free-standing (111) slab of polar orthorhombic (Pca21) Hf0.5Zr0.5O2 with 3 cation layers, polar axis c, Hf and Zr in alternate planes, with 4 × (O replaced by 2 F) on each face per 45 Å² cell | r2SCAN+rVV10 (remark: not checked against measurements) | energy of the crystal that it was cut from relative to the bulk monoclinic (P21/c) phase 38.7 meV per cation
unsupported 7-cation-layer ZrO2 (110) slab cleaved from the cubic Fm-3m phase, bare, held to its symmetry | r2SCAN+rVV10 (remark: not checked against measurements) | energy of the crystal that it was cut from relative to the bulk monoclinic (P21/c) phase 138.1 meV per cation
a free-standing (110) film of 6 cation layers cut from tetragonal (P42/nmc) HfO2, indexed on a 3.6 × 3.6 × 5.2 Å cell, with 1 × (O replaced by 2 Cl) on each face per 26 Å² cell | r2SCAN+rVV10 (remark: not checked against measurements) | energy of the crystal that it was cut from relative to the bulk monoclinic (P21/c) phase 127.8 meV per cation